Calculated properties

| Compound | Space group | Theory | Lowest optical phonon frequency at Γ (imaginary shown as negative) [cm^-1] |
|---|---|---|---|
| MgIn2GeN4 | Pm | PBEsol | 82.99 |
| SnNiRhHf | F4̄3m, cubic | HISS | 60.52 |